Q: What does DFT-r2SCAN give for hexagonal GaSrSi (11-20) (space group No. 187) (10.4 Å thick film)?
A: The mean distance to the nearest neighbour is 2.721 Å, the distance between the film's outermost nuclei is 8.930 Å and the shortest distance between two atoms is 2.393 Å.

Task: estimate the DFT-PBEsol result for the (001) surface of NpSb (space group Fm-3m) (15.3 Å film).
Answer: mean distance to the nearest neighbour 3.022 Å, distance between the film's outermost nuclei 12.59 Å and shortest distance between two atoms 2.972 Å

Q: What does DFT-HSE06 give for cubic Sr2NF (001) (space group No. 227) (10.6 Å thick film)?
A: The mean distance to the nearest neighbour is 2.545 Å, the distance between the film's outermost nuclei is 8.054 Å and the shortest distance between two atoms is 2.464 Å.

Q: What does DFT-r2SCAN give for cubic InCuAgY (110) (space group No. 216) (9.5 Å thick film)?
A: The mean distance to the nearest neighbour is 2.857 Å, the distance between the film's outermost nuclei is 7.444 Å and the shortest distance between two atoms is 2.813 Å.

Q: What does r²SCAN+rVV10 give for a two-dimensional crystal of rhombohedral GeAs2Te4 (space group No. 166) (thickness 1 layer)?
A: The mean distance to the nearest neighbour is 2.866 Å, the height between the outermost atoms is 10.35 Å and the lattice constant a is 4.068 Å.

Task: estimate the DFT-r2SCAN result for tetragonal PdTi5 (110) (space group No. 123) (6.1 Å thick film).
Answer: mean distance to the nearest neighbour 2.703 Å, distance between the film's outermost nuclei 4.074 Å and shortest distance between two atoms 2.639 Å

Q: What does DFT-PBEsol give for monoclinic ordered In0.4Al0.6P (100) (space group No. 5) (4.4 Å thick film)?
A: The mean distance to the nearest neighbour is 2.458 Å, the distance between the film's outermost nuclei is 5.336 Å and the shortest distance between two atoms is 2.309 Å.

Task: estimate the DFT-PBEsol result for the (010) surface of VHf2NbC4 (space group C2/m) (7.9 Å film).
Answer: mean distance to the nearest neighbour 2.087 Å, distance between the film's outermost nuclei 6.273 Å and shortest distance between two atoms 1.943 Å

Q: What does DFT-r2SCAN give for cubic AlZnCuPd (110) (space group No. 216) (10.6 Å thick film)?
A: The mean distance to the nearest neighbour is 2.552 Å, the distance between the film's outermost nuclei is 8.620 Å and the shortest distance between two atoms is 2.515 Å.

Task: estimate the DFT-PBEsol result for a (100) slab of BiAu2Pd2 (about 14 Å thick, orientation given in the ordered crystal's axes, with platinum in place of the outermost gold).
Answer: mean distance to the nearest neighbour 2.687 Å, height between the outermost atoms 13.00 Å and distance from a replaced site to the nearest atom of the rest of the film 2.656 Å

Q: What does DFT-PBEsol give for a (10-10) film of ZrNi2Si (about 10 Å thick (on the ordered crystal's own axes), with Pt for the outermost Ni)?
A: The mean distance to the nearest neighbour is 2.431 Å, the height between the outermost atoms is 9.163 Å and the distance from a replaced site to the nearest atom of the rest of the film is 2.417 Å.

Task: estimate the DFT-r2SCAN result for tetragonal Pd2Sc3Mg (110) (space group No. 123) (11.9 Å thick film).
Answer: mean distance to the nearest neighbour 2.799 Å, distance between the film's outermost nuclei 9.684 Å and shortest distance between two atoms 2.619 Å

Task: estimate the DFT-r2SCAN result for orthorhombic Ta2ZrC (100) (space group No. 65) (4.8 Å thick film).
Answer: mean distance to the nearest neighbour 2.213 Å, distance between the film's outermost nuclei 2.741 Å and shortest distance between two atoms 2.134 Å

Q: What does DFT-PBEsol give for a (001) slab of Ta3Hf2 (thickness ≈ 9 Å, indexed as {433} in the underlying cubic cell, Zr substituted for the outermost Hf)?
A: The mean distance to the nearest neighbour is 2.742 Å, the height between the outermost atoms is 7.979 Å and the distance from a replaced site to the nearest atom of the rest of the film is 2.859 Å.

Task: estimate the DFT-r2SCAN result for tetragonal Rh2YCa (110) (space group No. 123) (7.1 Å thick film).
Answer: mean distance to the nearest neighbour 2.856 Å, distance between the film's outermost nuclei 5.103 Å and shortest distance between two atoms 2.731 Å

Task: estimate the DFT-r2SCAN result for the (110) surface of Nb8Sn (space group I4/mmm) (13.9 Å film).
Answer: mean distance to the nearest neighbour 2.798 Å, distance between the film's outermost nuclei 11.82 Å and shortest distance between two atoms 2.735 Å